First-principles data

Formula	Space group	System	Theory	Remark	Result
zinc-blende aluminum antimonide	-	H_i defect	DD-RSH-CAM	-	nearest-neighbor H-Al distance (charge state +1) 1.78 angstrom; nearest-neighbor H-Al distance (charge state -1) 1.80 angstrom
O vacancy with 2 neighboring O replaced by 2 N, near the a-Al2O3/a-InGa3Zn2O8 interface	-	d_int = 0.3 Å (in a-InGa3Zn2O8, from interface #1)	HISS	one site in one model; includes a wider rearrangement of the stack; a lower structure may be missing; the defect moves or rebonds away from this site; not checked against measurements	passivation reaction energy (negative if exothermic) exchanging atoms with N2 molecules and O2 molecules, Fermi level at mid-gap of amorphous InGa3Zn2O8 8.15 eV
intermediate in the aqueous cleavage of the Si-C bond of Si(OH)3-CH2SiH3 (a cluster model of SiC or SiCO) by water (helped by NH3)	-	3 further explicit waters, etchant at 1 mol/L, associative path; at this point: adduct	B3LYP-D4/C-PCM	-	Si–C distance to the leaving group 1.891 angstrom
Sn cluster with 2 atoms on Mo(110)	-	lowest total energy among the structures sampled, no cluster-surface reaction	PBEsol	the same calculation in r2SCAN+rVV10 missed its lab check	binding energy per atom relative to isolated adatoms (positive = bound) 0.11 eV; ΔE for detaching one adatom to infinite separation on the surface 0.21 eV
amorphous 3:1:1 indium-gallium-zinc oxide	-	H atom (of a hydroxyl; nearest O at 0.971 and 2.14 Å; its O has Ga at 2.03 Å (which has 6 O), In at 2.18 Å (4 O), In at 2.22 Å (6 O)) at interstitial H (charge -1; as a hydroxyl; nearest metals Ga at 2.3 Å, In at 2.5 Å, In at 2.5 Å, In at 2.8 Å and Ga at 2.9 Å)	r2SCAN	such values missed their lab check, which had only other elements; a learned potential made the glass; it may ionize in a larger cell; metals trap two of the electrons, and in HSE06 such forms are almost never as stable as charge +1; includes a lasting rearrangement of the glass	electric quadrupole coupling constant C_Q of the ²H nucleus 0.280 MHz; quadrupolar asymmetry 0.03
gaseous V(OH)	-	name: hydroxovanadium	binary-encounter-Bethe (BEB) theory on Hartree-Fock orbitals with an ωB97M-V threshold	not checked against measurements; Hartree-Fock's electronic state may differ from DFT's	total ionisation cross section σ_ion for 8 eV electrons 0.321 Å²; total ionisation cross section σ_ion for 10 eV electrons 0.845 Å²; total ionisation cross section σ_ion for 12 eV electrons 1.27 Å²; total ionisation cross section σ_ion for 15 eV electrons 2.09 Å²; total ionisation cross section σ_ion for 20 eV electrons 3.28 Å²; total ionisation cross section σ_ion for 30 eV electrons 4.70 Å²
InGaZnO4	P2/m	Al on Zn's site next to interstitial O, Ga and Zn ordered in rows, charge +1, C1 symmetry, local vibrational mode: the highest of 4, mainly a stretch of O-O	RPBE at r²SCAN's lattice	its lab check passed, but had no case like this	mode frequency (harmonic) 910 cm-1
a single Ru adatom on two layers of pseudomorphic Cu on Ir(111)	-	-	PBEsol	the same calculation in r2SCAN+rVV10 missed its lab check on metal adatoms; the adatom is metastable, as it's lower once it enters or rearranges the surface; it's partly embedded in the top layer; the added element's arrangement is assumed	atomic adsorption energy with respect to the isolated atom (negative means binding) -4.540 eV
isolated neutral O–In atom pair	-	lowest potential curve found, separated-atom asymptote set to zero	scalar-relativistic r²SCAN	not checked against measurements	interaction energy at a separation of 0.2 Å 7380.1 eV; interaction energy at a separation of 0.25 Å 4562.6 eV; interaction energy at a separation of 0.3 Å 2983.9 eV; interaction energy at a separation of 0.35 Å 2058.9 eV; interaction energy at a separation of 0.4 Å 1481.4 eV; interaction energy at a separation of 0.45 Å 1086.6 eV
wurtzite AlN with Sc on 41.7% of the cation sites, with the dopants filling adjacent basal planes in turn	-	stress-free, Al28Sc20N48 cell	PBEsol	-	stiffened longitudinal acoustic velocity along c 8.57 km s⁻¹
4-layer stack of MoSi2N4 in AbBcBbA BcCaCcB AbBcBbA BcCaCcB stacking	-	atomic planes listed from the bottom, A/B/C for anions and a/b/c for cations	rev-vdW-DF2 with spin-orbit coupling	not checked against measurements	change in average atomic-site electrostatic potential from layer 1 to layer 2 (numbered from the bottom up) 133.9 mV; change in average atomic-site electrostatic potential from layer 2 to layer 3 (numbered from the bottom up) -130.9 mV; change in average atomic-site electrostatic potential from layer 3 to layer 4 (numbered from the bottom up) 129.6 mV
a-Ga-Zn-O (cation ratio Ga:Zn = 5:1)	-	O vacancy (charge +1; the missing O was bonded to 2 Ga and 2 Zn; nearest metals Ga at 2.0 Å, Ga at 2.1 Å, Zn at 2.5 Å, Zn at 2.7 Å and Ga at 3.1 Å)	LAK on r²SCAN geometries	not checked against measurements; a learned potential made the glass; this form is never the stable one in HSE06	standard deviation of the full EPR spectrum due to In, Ga and H hyperfine splittings 168.0 mT; rms width of the whole ESR spectrum from In, Ga and H hyperfine coupling with the dominant nucleus omitted 8.2 mT; unpaired-spin participation ratio relative to the cell size (about 170 atoms) 0.029